DFT results

Calculations on HfAuZn4 [P6/mmm] with HSE06 yield a density of electronic states g(E) within roughly 0.2 eV on either side of the Fermi level of 0.297 states/eV per atom.

Calculations on a (110)-oriented Sc5CoNi4 surface [P4/mmm] (8.8 Å slab) with HSE06 yield a density of electronic states g(E) within roughly 0.2 eV on either side of the Fermi level of 0.376 states/eV per atom, a degree of spin polarisation around E_F of 24.66 % and a maximum site-projected spin moment of 1.607 μ_B.

With r²SCAN+rVV10, we obtain for a (11-20)-oriented Ag6Cu surface [R-3] (7.5 Å slab) (remark: doubtful) a density of electronic states g(E) within roughly 0.2 eV on either side of the Fermi level of 0.254 states/eV per atom.

With GAM, we obtain for a (0001)-oriented La2Pd6B surface [P-3m1] (5.3 Å slab) a density of electronic states g(E) within roughly 0.2 eV on either side of the Fermi level of 0.453 states/eV per atom.

Calculations on Cu2Al5 [I4/mmm] with PBEsol yield a density of electronic states g(E) within roughly 0.2 eV on either side of the Fermi level of 0.379 states/eV per atom.

With PBEsol, we obtain for a (100)-oriented Hf6FeNi surface [I4/mmm] (4.5 Å slab) a density of electronic states g(E) within roughly 0.2 eV on either side of the Fermi level of 1.131 states/eV per atom.

With r²SCAN+D3(BJ)-ATM, we obtain for Sn3P4 [R-3m] a density of electronic states g(E) within roughly 0.2 eV on either side of the Fermi level of 0.205 states/eV per atom.

With r²SCAN, we obtain for a (100)-oriented V4Ru4Ir5 surface [I4/m] (9.7 Å slab) a density of electronic states g(E) within roughly 0.2 eV on either side of the Fermi level of 0.943 states/eV per atom.